Simulation summary

| formula | space group | system | expt. | method | computed band gap [eV] |
|---|---|---|---|---|---|
| Pb4AsI5 | C2/m | (100) surface, 9.6 Å film | - | TASK | 1.87 |
| tetragonal GaLiO2(110) surface | No. 122 | 7.9 Å thin film | bulk GaLiO2 (orthorhombic, Pna21): band gap 5.6 eV | GGA-PBEsol | 2.68 |